Computed values

We ran r2SCAN on ZrRhIrCu in Pmmm and found that its density of states at the Fermi energy is 0.83 per eV per atom.

We ran r2SCAN on calcium monosilicide in Cmcm and found that its real relative permittivity (n² − k²) at 633 nm is 11 and its imaginary part of the dielectric function at 633 nm is 9.4.

We ran r²SCAN+rVV10 on PuBr3-type dysprosium(III) chloride and found that its hole effective mass along c is 0.52 m_e, its mh* along b is 3.8 m_e and its hole mass along the a-axis is 4.8 m_e.

We ran r2SCAN on lanthanum copper germanide (LaCuGe3) in Cmmm and found that its volume is 20 Å³/atom.